Simulation summary

Crystal	System	Theory	Remark	E_rel (refs. bulk P42/mnm rutile and free NH3, 0 K) [meV per cation]	Energy of the parent bulk crystal relative to bulk rutile (P42/mnm) [meV per cation]
a free-standing (101) film of 4 cation layers cut from anatase (I41/amd) TiO2	2×1 cell, with 2 NH3 taken up on each face per 39 Å² cell	one-shot HSE06 on r2SCAN+rVV10 orbitals and geometries	not checked against measurements; these methods wrongly put other TiO2 phases below rutile	-102.1	-90.5